crystal	case	functional	remark	result
gaseous MoO2Cl	name: chlorodioxomolybdenum	ωB97X-D3(BJ)	-	zero-point vibrational energy 0.198 eV
amorphous In-Ga-Zn oxide (In:Ga:Zn = 2:3:1)	O atom (neighbours Zn at 1.95 Å (which has 4 O), In at 2.09 Å (4 O), In at 2.14 Å (5 O), In at 2.24 Å (7 O); 3.15 Å from the defect) at an O vacancy (charge +1; the missing O was bonded to 2 In, 1 Ga and 1 Zn; nearest metals Zn at 1.6 Å, In at 1.9 Å, In at 2.4 Å, Ga at 2.6 Å and Ga at 3.7 Å)	r2SCAN	not checked against measurements; a learned potential made the glass; it may ionize in a larger cell; this form is never the stable one in HSE06	isotropic hyperfine interaction constant of the ¹⁷O nucleus -63.4 MHz; principal ¹⁷O HFCC (smallest in magnitude) -53.5 MHz; ¹⁷O HFC tensor principal value of intermediate magnitude -53.7 MHz; largest-magnitude principal component of the oxygen-17 hyperfine interaction -83.1 MHz
a shorted capacitor of wurtzite AlN (0001) between Mo(111) electrodes	8 cation planes thick, bcc Mo strained to fit the film, abrupt single-domain model	RPBE on r2SCAN+rVV10 geometries	not checked against measurements; an electrode reconstructed	out-of-plane electric field in the film (negative when opposite to the polarization) -0.1 MV/cm
non-crystalline Ga-Zn oxide of metal composition Ga:Zn = 1:2	O atom (bonded to 1 Ga and 2 Zn; 1.97 Å from the defect) at interstitial H (charge +1; as a hydroxyl; nearest metals Zn at 2.3 Å, Zn at 2.4 Å, Ga at 2.5 Å, Zn at 2.5 Å and Zn at 2.6 Å)	r2SCAN	such values missed their lab check; a learned potential made the glass	¹⁷O NMR quadrupolar coupling parameter C_Q 4.82 MHz; quadrupole asymmetry parameter η 0.85